Task: estimate the HSE06-D3(BJ)//r2SCAN+rVV10 with a ωB97M-V cluster correction result for the reaction Sn-O-H* + SiH3(NiPr2) → Sn-O-SiH3* + HNiPr2 (next cycle's ligand exchange; following O-H* + SnCl4 → O-SnCl3* + HCl and then O-SnCl3* + H2O → O-SnCl2(OH)* + HCl and then O-SnCl2(OH)* + H2O → O-SnCl(OH)2* + HCl and then O-SnCl(OH)2* + H2O → O-Sn(OH)3* + HCl; the grafted Sn is bonded to one O and one OH of the surface) on (101)-oriented alpha-cristobalite SiO2 with a silanol number of 4.9 OH/nm2 (all single silanols) (1.63 nm² cell) (remark: r2SCAN+rVV10 missed its lab check on barriers; a barrierless path may exist; other bonds change too; the starting surface has a lower form).
Answer: Ea,rev, largest minimum-to-saddle rise 1.45 eV and effective activation barrier E_eff (maximum height of any state above any preceding state, desorption included) 0.88 eV

Task: estimate the rev-vdW-DF2//r2SCAN+rVV10 result for the etch step (*Si)SiBr3 + HBr(g) → *SiH + SiBr4(g) (HBr breaking the last Si-Si back bond; once the site has reacted with 2 HBr) on Si(111), with one H on each top Si atom (1.15 nm² cell) (remark: r2SCAN+rVV10 missed its lab check on barriers; may include the relief of strain in an etched pit).
Answer: ΔE‡_rev (adsorbed products → TS) 2.60 eV

Q: What does RPBE//r2SCAN+rVV10 give for the reaction H* + H* → H2(g) (recombinative desorption) with one atom from each of two neighbouring top atoms that aren't dimerised (GeH-H and GeH-H) on H-covered Ge(001)-2×1, strained by −1.5% in its plane (2.48 nm² cell) (remark: r2SCAN+rVV10 missed its lab check on barriers; a lower path may exist)?
A: The reverse activation barrier, largest minimum-to-saddle rise is 2.20 eV.

Q: What does HISS give for a Si-centred dangling bond with mixed Si₂Ge back-bonding near SiO2 on Si-strained Si0.5Ge0.5(001) (0.8 Å into the Si0.5Ge0.5 from interface 2, total charge 0, reaction: Si-H + HF → Si-F + H2) (remark: one path at one site in one model; not checked against measurements)?
A: The activation energy of the reverse reaction is 1.92 eV.

Task: estimate the rev-vdW-DF2//r2SCAN+rVV10 result for the reaction O-Ga(NMe2)2* + H2O → O-Ga(NMe2)(OH)* + HNMe2 (co-reactant's ligand exchange; following O-H* + Ga(NMe2)3 → O-Ga(NMe2)2* + HNMe2; the grafted Ga is bonded to one O and one OH of the surface) on hydroxylated β-Ga2O3(010) with 5.8 terminal and 5.8 bridging OH/nm² (1.37 nm² cell) (remark: r2SCAN+rVV10 missed its lab check on barriers; a higher saddle may lie on the way; the saddle covers only a later part of the step; the saddle covers only part of the step).
Answer: ΔE‡_rev (adsorbed products) 0.50 eV